Calculated properties

1. amorphous HfO2 with 6.7 OH per nm², reaction O-H* + Hf(OiPr)4 → O-Hf(OiPr)3* + iPrOH (Hf(OiPr)4 = tetraisopropoxohafnium), 2.39 nm² cell, gas at 10 Pa: transition-state theory on r²SCAN+rVV10 (remark: this method missed its lab check on sticking probabilities; one patch of a glass that a learned potential made) kB T² d ln k/dT for the reaction from the adsorbed state at 250 °C 0.73 eV, lg(A/s⁻¹) for the forward reaction of the adsorbed reactant, T = 250 °C 12.7, log10(k/s⁻¹) from the adsorbed state at 250 °C 5.7, base-10 logarithm of the reverse rate coefficient in s⁻¹ at 250 °C 12.7, lg of the reactive collision probability at the surface at 250 °C 0.0